Y2Ru2O7 in Fd-3m | r2SCAN meta-GGA | mean Y on-site force constant 194 N/m | mean Ru on-site force constant 447 N/m | mean O on-site force constant 202 N/m
Ba2Cu2Cd2S5 (barium copper cadmium sulfide) in C2/m, monoclinic | r2SCAN meta-GGA | mean Ba on-site force constant 65 N/m | mean Cu on-site force constant 60 N/m | mean Cd on-site force constant 89 N/m | mean S on-site force constant 102 N/m
BaAgP (barium silver phosphide) in P63/mmc, hexagonal | r2SCAN+rVV10 | mean Ba on-site force constant 69 N/m | mean Ag on-site force constant 66 N/m | mean P on-site force constant 89 N/m
lutetium scandate (LuScO3) in P63cm, hexagonal | r2SCAN meta-GGA | mean Lu on-site force constant 218 N/m | mean Sc on-site force constant 301 N/m | mean O on-site force constant 188 N/m
CaSn2F6 (calcium tin fluoride) in C2/c, monoclinic | r2SCAN meta-GGA | mean Ca on-site force constant 122 N/m | mean Sn on-site force constant 176 N/m | mean F on-site force constant 86 N/m
Pr3Si2O7Cl3 in P21, monoclinic | r2SCAN meta-GGA | mean Pr on-site force constant 174 N/m | mean Si on-site force constant 742 N/m | mean O on-site force constant 295 N/m | mean Cl on-site force constant 69 N/m
GaLa3OS5 in Pnma, orthorhombic | r2SCAN meta-GGA | mean La on-site force constant 129 N/m | mean Ga on-site force constant 183 N/m | mean O on-site force constant 110 N/m | mean S on-site force constant 110 N/m
zinc metaborate (ZnB2O4) in C2/c, monoclinic | r2SCAN meta-GGA | mean Zn on-site force constant 146 N/m | mean B on-site force constant 505 N/m | mean O on-site force constant 386 N/m